First-principles data

Formula & Space group & Method & Remark & Formation enthalpy [eV/atom] \\
\hline
IrRu3 & Pmm2 & r2SCAN & - & -0.05 \\
potassium tribromide (KBr3) & P-1 & LDA & - & -1.27 \\
MoCo2B2 & I4/mmm & r2SCAN & - & -0.24 \\
Pb3S2Se & Cmcm & PET-OMAD-S (machine-learned potential) & - & -0.54 \\
Pd5SnAs & P4/mmm & PET-MAD-S 1.6 (machine-learned potential) & - & -0.49 \\
SnMg2GeP4 & I-4 & r2SCAN & - & -0.40 \\
K2CdO2 & I4/mmm & LDA & - & -1.41 \\
Ni2Co3Fe & P2/m & PET-OMat-S (machine-learned potential) & - & 0.00 \\
AlInS2 & Pnma & r2SCAN & - & -0.91 \\
InNbTa2 & P4/mmm & HSE06 & doubtful: it includes the strain energy of another functional's geometry & -0.05 \\
PtRh & Pm-3m & TPSS & - & 0.21 \\
Mo2VTi2 & R-3m & SCAN+rVV10 & - & -0.09 \\